Simulation summary

Within r²SCAN+rVV10//rev-vdW-DF2, tmm adsorbed on Ru(0001) (tmm: trimethylenemethane) (remark: the same calculation in rev-vdW-DF2 missed its lab check) is found to have a formation energy w.r.t. CH4(g) + H2(g) of 2.30 eV. Within HISS, one N atom replacing one O atom in a-InGaZnO4 at a reduced density of 4.75 g/cm³ (Fermi level at the conduction band edge, reference states ½N2 and ½O2, oxygen site with original nearest neighbors Ga (1.83 Å) and In (2.10, 2.21 Å)) (remark: a learned potential made the glass; not checked against measurements, and a related check on crystals missed; one site in one model) is found to have an energy of formation for charge state +1 of 7.08 eV and an energy of formation for charge state -1 of 3.95 eV.